Computed values

Task: estimate the hybrid DFT (HSE06) result for fluorine atom replacing sulfur in a free-standing 2H-WS2 monolayer (remark: a lower bound, as the guest's own compounds aren't counted; not checked against measurements).
Answer: energy of formation when neutral, tungsten-rich, taking fluorine from F2 gas -1.28 eV and energy of formation when neutral, sulfur-rich, taking fluorine from F2 gas 0.09 eV

Q: What does optB88-vdW//rev-vdW-DF2 give for Mo(N(CH3)2) adsorbed on Mo/Si-terminated tetragonal MoSi2(110) (remark: the same calculation in rev-vdW-DF2 missed its lab check)?
A: The E_f (vs. Mo(s), CH4(g), NH3(g), H2(g)) is 2.21 eV.

Task: estimate the HSE06 on r2SCAN geometries result for a Zn atom (bonded to 5 O; to 6 O without the defect; 2.43 Å from the defect) at an O vacancy (charge +2; the missing O was bonded to 2 In, 1 Ga and 1 Zn; nearest metals In at 2.3 Å, Zn at 2.4 Å, In at 2.5 Å, Ga at 2.8 Å and Zn at 3.3 Å) in InGaZnO4 in the amorphous phase (remark: such values missed their lab check; a learned potential made the glass).
Answer: ⁶⁷Zn quadrupole coupling constant (C_Q) 16.6 MHz

Task: estimate the HSE06 on r2SCAN geometries result for an O atom (neighbours Zn at 1.99 Å (which has 4 O), Zn at 2.03 Å (4 O), Zn at 2.06 Å (3 O), Zn at 2.15 Å (4 O), Zn at 2.41 Å (4 O); 3.36 Å from the defect) at an O vacancy holding one H (charge +1; as H on metal; the missing O was bonded to 4 Zn; nearest metals Zn at 2.0 Å, Zn at 2.1 Å, Zn at 2.2 Å, Zn at 2.6 Å and Zn at 3.6 Å) in amorphous In-Zn-O with In:Zn = 1:5 (remark: such values missed their lab check; a learned potential made the glass; includes a lasting rearrangement of the glass).
Answer: C_Q(¹⁷O) 2.37 MHz and asymmetry parameter η of the electric field gradient tensor 0.67